Computed values

WAgGa2 [P4/mmm] / HSE06 / DOS within ~0.2 eV of EF 0.337 states/eV per atom
B19 WIr [Pmma] / PBEsol / ΔHf -0.31 eV/atom
In4AlPSb4 [R3m] / r²SCAN / ΘD (elastic) 223.6 K
MgAl2Se4 [I-42m] / HSE06+BSE / refractive index at λ = 589 nm from the Bethe–Salpeter equation 2.532
TiRhAs [P-62m] / r²SCAN / DOS within ~0.2 eV of EF 0.542 states/eV per atom
SnSi3Ge6 [Cm] / TASK / theoretical minimum direct energy gap 1.243 eV
SrCr2C2 [I4/mmm] / PBEsol / DOS within ~0.2 eV of EF 0.843 states/eV per atom / DOS spin polarization near EF -7.64 % / Voigt–Reuss–Hill shear modulus 47.39 GPa / modulus of elasticity (Hill average) 121.4 GPa / elastic stiffness constant C11 190.6 GPa / elastic stiffness constant C12 56.95 GPa
CrTi2SiC4 [P3m1] / r²SCAN / mass per unit volume 3.916 g/cm³ / ⟨dNN⟩ 1.942 Å / lattice constant a 3.243 Å / c lattice constant 10.42 Å / avg. NN distance at the Cr site (4 neighbors) 1.957 Å